First-principles data

adsorbate-free In0.5Ga0.5As(110), etch step *InF2 + HF(g) → *InF2-F + H (on 1 As) (HF splitting its H-F bond; once the site has reacted with 2 HF), surface unit cell of 1.46 nm² by r²SCAN+rVV10 (remark: the alloy is an ordered stand-in) => length of the new In-F bond in the product 2.35 Å